rev-vdW-DF2 predicts that the reaction HI* → H* + I* on Rh(111) precovered with 1.9 (MeCp) per nm² (1.57 nm² cell) (remark: the saddle is mainly another motion than the bond's breaking) has an I–H distance in the transition state, breaking bond of 1.77 Å, a magnitude of the TS imaginary frequency with the slab atoms held fixed of 437 cm^-1, a net charge on the adsorbate at the saddle point (Bader partitioning) of 0.08 e and a ZPE(TS) − ZPE(reactant state) of -0.02 eV. rev-vdW-DF2 gives the reaction HI* → H* + I* on Si-terminated NbSi2(10-12) precovered with 7.8 F per nm² (1.53 nm² cell) (remark: the layer has a lower arrangement that the search missed; the barrier may be too high, as the path starts above the reactants' lowest state; the surface itself rearranges; counts from the reactant's rearranged layer; the top may be too high, as its layer is in a higher form than the reactant's) an I–H distance in the transition state, breaking bond of 1.72 Å, a magnitude of the TS imaginary frequency with the slab atoms held fixed of 305 cm^-1, a net charge on the adsorbate at the saddle point (Bader partitioning) of 0.05 e and a ZPE(TS) − ZPE(reactant state) of -0.07 eV. rev-vdW-DF2 gives the reaction HI* → H* + I* on Al-terminated γ-TiAl(110) precovered with 7.3 I per nm² (1.37 nm² cell) (remark: the layer has a lower arrangement that the search missed; the surface itself rearranges; counts from the reactant's rearranged layer; the search may have missed a lower arrangement of the layer; may include a further rebuilding of the surface) an I–H distance in the transition state, breaking bond of 2.25 Å, a magnitude of the TS imaginary frequency with the slab atoms held fixed of 463 cm^-1, a net charge on the adsorbate at the saddle point (Bader partitioning) of -0.79 e and a ZPE(TS) − ZPE(reactant state) of -0.05 eV.